| formula | space group | case | method | remark | result |
|---|---|---|---|---|---|
| cubic strontium titanate | Pm-3m | Cl at the O position | DD-RSH-CAM | a further charge may be stable; this method missed its lab check | highest thermodynamically stable charge state 1 e; lowest stable charge state 0.00 e |
| clean Mo(110) | - | MoO2Cl2 adsorbed on a full inhibitor layer of methoxytrimethylsilane (bound by SiMe3(OMe) → SiC4H11O* + ½ H2; 2.6 per nm²), 1.54 nm² surface unit cell | transition-state theory on r2SCAN+rVV10 | not checked against measurements; with estimated vibrations | Arrhenius activation energy for molecular desorption (400 °C) 4.49 eV; log10(ν_des / s⁻¹) for desorption of the intact molecule at 400 °C 18.2; log10(k_des/s⁻¹) for molecular desorption at 250 °C -25.1; log10(k_des/s⁻¹) for molecular desorption at 400 °C -15.4; log10(k_des/s⁻¹) for molecular desorption at 550 °C -9.3 |
| amorphous Si3N4 | - | one Ar atom | r2SCAN+rVV10 | not checked against measurements; a learned potential made the glass; in some cells a lower path may be missing, or the gas only turns or shifts at the saddle, or counted from a lower form of the glass | 5-cell median of the bottleneck energy on the easiest permeation path through the glass, relative to the permeant in vacuum 7.23 eV; median ZPE-corrected permeation barrier over 5 cells, from the free gas to the highest point of the easiest path through the amorphous network 7.27 eV; diffusion energy barrier ΔE_diff (top of the easiest pathway through the glass, with the lowest-energy site as zero), median value for 5 cells 6.11 eV; diffusion activation barrier ED with zero-point vibrational energy (deepest well to the highest point on the easiest path through the amorphous matrix, median for 5 cells) 6.11 eV |
| transition state of the gas-phase ligand exchange Ru(C2H5)Cp(CO)2 + Al(CH3)3 → Ru(CH3)Cp(CO)2 + Al(C2H5)(CH3)2 | - | singlet pathway, elementary step 2 of 2 | ωB97X-D3(BJ) | - | magnitude of the imaginary vibrational frequency 34 1/cm; bond length d_Ru–Al of the additional bond between the two reacting species 2.62 Å; Ru–Al Mayer BO (additional inter-reactant bond) 0.27; Σq_Hirshfeld (atoms of reactant 1) 0.12 e |
| bare Cu(111) | - | bis(ethylcyclopentadienyl)ruthenium adsorbed on a full inhibitor layer of butanethiol (bound by BuSH → C4H9S* + ½ H2; 6.1 per nm²), 1.48 nm² cell, gas at 10 Pa | transition-state theory on r2SCAN+rVV10 | not checked against measurements; with estimated vibrations | log10 of the equilibrium site occupancy (fraction of sites) by the intact molecule at 250 °C, neglecting reactions -10.9 |
| cyclo[CH2CH2CH2CH2CH2CH2CH2CH2]* on Si-terminated IrSi(011) (lattice axes b < a < c) | - | - | rev-vdW-DF2 | this method missed its lab check on binding energies | adsorption free energy in the harmonic approximation at 200 °C and 10 Pa 0.58 eV; adsorption free energy in the harmonic approximation at 300 °C and 10 Pa 0.82 eV; adsorption free energy in the harmonic approximation at 400 °C and 10 Pa 1.06 eV |
| single indium adatom on suspended monolayer WSe2 (1H polytype) without defects | - | - | RPBE on r2SCAN+rVV10 geometries | not checked against measurements | trans-sheet penetration energy barrier measured from the as-landed position 5.81 eV |
| gas-phase dissociation GaBr3(SMe2) → GaBr2(SMe2) + Br | - | - | B2GP-PLYP-D3(BJ)//ωB97X-D3(BJ) | not checked against measurements | bond dissociation energy D_0 3.80 eV |
| CH3O adlayer on the Ni/Si-terminated NiSi(111) surface | - | 1.16 nm² surface supercell | RPBE//rev-vdW-DF2 | not checked against measurements; may be far too high, as forms that rebuild the surface were set aside | adlayer formation energy per adsorbate at 10.4 nm⁻², from CH4(g), H2O(g) and H2(g) 1.41 eV |
| 3C-silicon carbide | - | Hf at the Si position, zero net charge | DFT (r2SCAN) | - | distance of the hafnium atom from its nominal lattice position 0.00 Å |
| a 5-layer stack of MoS2 in AbA BcB AbA CaC AcA stacking | - | sites lettered from the bottom, anions in capitals | rev-vdW-DF2 with spin-orbit coupling | not checked against measurements | V_2 − V_1 (mean electrostatic potential at each layer's atoms, layers numbered from the bottom) -51.0 mV; V_3 − V_2 (mean electrostatic potential at each layer's atoms, layers numbered from the bottom) 61.4 mV; V_4 − V_3 (mean electrostatic potential at each layer's atoms, layers numbered from the bottom) 61.5 mV; V_5 − V_4 (mean electrostatic potential at each layer's atoms, layers numbered from the bottom) -9.0 mV |
| the aqueous oxidation of the Ga-As bond of Ga(OH)2(H2O)-AsH2 (a cluster model of GaAs) by Br2 | - | 3 further explicit waters, etchant at 1 mol/L, multistep oxidation | LC-ωPBE-D3(BJ)/SMD//B3LYP-D4 | this method missed its lab check; no saddle was found, so a constrained structure stands in for it; includes the metal's uptake of water; the metal may hold too few waters | Gibbs energy of the first transition state relative to the separated reactants (As-Br forms and Br-Br breaks, 25 °C) 10.6 kJ/mol |
| a-InGaZnO4 at a low density of 5.53 g/cm³ | - | H atom (neighbours Zn at 1.63 Å (which has 3 O), In at 1.89 Å (4 O); nearest O at 2.73 and 2.77 Å) at an O vacancy holding two H (charge 0; as two H on metals; the missing O was bonded to 1 In, 1 Ga and 1 Zn; nearest metals Zn at 2.6 Å, In at 2.6 Å, Ga at 2.7 Å, Zn at 2.9 Å and Zn at 3.2 Å) | HSE06 on r2SCAN geometries | such values missed their lab check, which had only other elements; a learned potential made the glass | C_Q(²H) 0.084 MHz; ηQ 0.12 |
| gaseous Sc(MeCp)3 | - | 10 Pa partial pressure, N2 buffer gas at 100 Pa | unimolecular rate theory on ωB97M-V//PBE0-D3(BJ) | this method missed its lab check on main-group rates; faster routes may be missing | upper bound on the total one-step unimolecular decomposition rate constant, as log10(k/s⁻¹), at 100 °C -14.6; upper bound on the total one-step unimolecular decomposition rate constant, as log10(k/s⁻¹), at 200 °C -8.9; upper bound on the total one-step unimolecular decomposition rate constant, as log10(k/s⁻¹), at 300 °C -5.0; upper bound on the total one-step unimolecular decomposition rate constant, as log10(k/s⁻¹), at 400 °C -1.7; minimum possible temperature for the overall single-step unimolecular decomposition rate to reach 0.01 s⁻¹ 390 °C |
| gaseous NbCl4 | - | - | ωB97X-D3(BJ) | - | electric dipole magnitude 0.01 D |
| hydroxylated anatase TiO2(001) surface (4.7 terminal OH/nm²) | - | Si atom (in C3H9Si; bonded to 3 C, and to O of the surface) of the adsorbed product of the step O-H* + SiMe3(NMe2) → O-SiMe3* + HNMe2, surface coverage 0.78 nm⁻² | HSE06 ΔSCF on r2SCAN+rVV10 geometries | its lab check passed, but had no case like this; the real surface's full reconstruction is left out; the product may have lower forms | binding energy Eb of the silicon 2p3/2 level with respect to the vacuum level of the surface without adsorbates (calibrated to one measured line) 106.00 eV |
| gaseous SiH3I | - | name: iodosilane | ωB97X-D3(BJ) | - | Hirshfeld charge of the silicon atom 0.27 e; Hirshfeld (stockholder) charge of each H atom -0.06 e; Hirshfeld charge of the iodine atom -0.09 e |
| reaction Cu(acac)* + H* → Cu* + Hacac* on Al-terminated θ-CuAl2(001) | - | Hacac: acetylacetone (enol), acac: acetylacetonate | harmonic transition-state theory on RPBE//rev-vdW-DF2 | the surface itself rearranges | log10 of the forward rate coefficient in s⁻¹ per surface site at 200 °C, for unit coverages of the reactants -0.6; log10 of the forward rate coefficient in s⁻¹ per surface site at 300 °C, for unit coverages of the reactants 1.8; log10 of the forward rate coefficient in s⁻¹ per surface site at 400 °C, for unit coverages of the reactants 3.5; log10 kb (s⁻¹ per site, unit coverages) at 300 °C 7.6 |
| gallium interstitial in amorphous Ta36Si14N50 | - | relaxed from the largest voids, site-averaged | RPBE on r2SCAN geometries | the same calculation in r2SCAN missed its lab check; a learned potential made the glass; the glass settled further at some sites; single hops understate the barrier to diffusion | minimum single-hop barrier 1.42 eV; formation energy of the saddle-point configuration of the lowest-barrier hop, with μ_Ga = E(bulk Ga) 2.50 eV |
| the gas-phase reaction Sn(tBu)(NMe2)3 → Sn(tBu)(NMe2)2 + NMe2 | - | - | PBE0-D3(BJ) | not checked against measurements | reaction enthalpy for bond cleavage at 298 K 223.0 kJ/mol; entropy of reaction, ΔS_rxn (T = 298 K, P = 1 bar) 200 J/(mol K) |
| H-passivated Si0.75Ge0.25(001)-2×1, except at the reaction site, pseudomorphic to Si with −1.0% in-plane strain | - | reaction Ge2H6(g) → GeH3* + GeH3* (dissociative adsorption) at the two atoms of one dimer (bare Ge and bare Ge), surface cell area 2.36 nm² | HSE06-D3(BJ)//r2SCAN+rVV10 with a ωB97M-V cluster correction | not checked against measurements; one random arrangement of the alloy | adsorption energy before reaction (negative if bound) -0.63 eV |
| bare Ru(0001) | - | C atom (bonded to 3 H and N; one of 8 alike) of intact adsorbed Zr(NMe2)4, coverage 0.99 per nm² | PBEsol ΔSCF on r2SCAN+rVV10 geometries | not checked against measurements | C 1s binding energy shift relative to C bonded to 3 H and N in gas-phase Zr(NMe2)4, with the work function of the adsorbate-free surface added -0.41 eV |
| threefold-coordinated Ge atom bonded to three Si atoms near the interface of strain-relaxed Si0.75Ge0.25(001) with SiO2 | - | d_int = 0.6 Å (in Si0.75Ge0.25, from interface #2) | HISS | one site in one model; shallow levels aren't counted | preferred charge state in the p-type limit (Fermi level at the Si0.75Ge0.25 VBM) 0.00 e; stable charge state for the Fermi level at the Si0.75Ge0.25 conduction band minimum -1 e |
| barium-doped HfO2 in the polar Pca2_1 phase, Ba on 3.12% of cation sites with compensating V_O on 1.56% of O sites | - | (001) film, biaxial strain ε = +2%, one quasi-random cation arrangement in a Hf31BaO63 cell | r2SCAN+rVV10 | not checked against measurements | calculated band gap (counting any defect levels) 4.28 eV |
| gas-phase reaction MoOF4 + cyclo[OSiH2OSiH2OSiH2] → MoO(OSiH2OSiH2OSiH2F)F3 | - | second reactant: a molecular model of a siloxane ring of three Si; surface modeled: silica | PBE0-D3(BJ)//ωB97X-D3(BJ) (ωB97X-V for some structures) | not checked against measurements | enthalpy of activation at 298 K (singlet pathway, from separated reactants) 23.7 kJ/mol |
| TaN(001)/amorphous HfO2/TaN(001) with an excess of 4.8 O atoms nm⁻² | - | mean line of the regular Ta atoms inside the electrode in a stack | LAK ΔSCF on r2SCAN geometries | one small model of the interface; the stack has a lower, rebuilt form | Ta 4f XPS binding energy difference (solid vs. Fermi level minus gas-phase TaF5 vs. vacuum level) -11.78 eV |
| Mo in place of one Sc atom 4.8 Å below the Sc-terminated ScSi(010) surface | - | axes c < a < b | r2SCAN+rVV10 on rescaled rev-vdW-DF2 geometries | the same calculation in rev-vdW-DF2 missed its lab check on pure metals; run without spin, though it may be magnetic | Mo_Sc defect formation energy with chemical potentials from solid Mo and solid Sc 1.67 eV |
| Al0.67Sc0.33N (wurtzite), Zn content 8.33% and Si content 8.33% of cation sites | - | fully relaxed, single Al24Sc16Si4Zn4N48 SQS | r2SCAN+rVV10 | - | ECN(Zn) 3.9; average bond length of Zn 2.040 Å; ECN(N) 3.6; average bond length of N 1.931 Å |
| C2 on the Hf/N-terminated (100) surface of HfN | - | - | r2SCAN+rVV10//rev-vdW-DF2 | the same calculation in rev-vdW-DF2 missed its lab check; the program warned about an electronic state | E_f (vs. CH4(g), H2(g)) 3.92 eV |
| amorphous In-Ga-Zn oxide (In:Ga:Zn = 2:1:1) | - | O atom (bonded to 1 In, 1 Ga and 2 Zn; 3.24 Å from the defect) at an O vacancy (charge +2; the missing O was bonded to 1 In and 2 Ga; nearest metals In at 2.0 Å, Ga at 2.6 Å, Ga at 2.7 Å, Zn at 3.1 Å and Zn at 3.3 Å) | HSE06 on r2SCAN geometries | such values missed their lab check; a learned potential made the glass | NQCC C_Q for ¹⁷O 2.75 MHz |
| cubic cadmium telluride | F-43m | 1/2[1-10](111) slip, shuffle set, normal strain of −3% (negative = compressive), energies as enthalpies at that constant normal stress | DFT (r2SCAN) | not checked against measurements | γus (normal relaxation only) 471 mJ/m²; position of the unstable stacking fault as a fraction of the slip vector (normal relaxation only) 0.5; maximum restoring stress, relaxation along the plane normal only 3.54 GPa |
| gas-phase reaction Si(OCH3)3(CH2CH2CH3) + Si(O)(OSiH3)3 → Si(OCH3)3(CHCH2CH3) + Si(OH)(OSiH3)3 | - | second reactant: a molecular model of a non-bridging oxygen, which is an Si-O radical; surface modeled: silica | ωB97X-D3(BJ) | - | 298 K reaction entropy at 1 bar 4.5 J/(mol K); zero-point energy difference (products minus reactants) -5.2 kJ/mol |